Within r²SCAN, monoclinic CHf₂N₃V₂ (010) (C2/m) (slab thickness = 7.7 Å) is found to have a density of states N(E) averaged over approximately E_F ± 0.2 eV of 0.608 states/eV per atom. Nitrogen substituting for oxygen (next to 2 Zr) in orthorhombic O₆Pb₂TiZr (Amm2) (16.7% N substitution) was studied in PBEsol, where its a-axis lattice constant equals 7.890 angstrom, its unit-cell edge length b equals 5.806 angstrom, its lattice parameter c equals 6.040 angstrom, its average distance from the dopant site to its 2 nearest neighbors equals 2.134 angstrom and its relative change in volume per atom equals 1.766 %.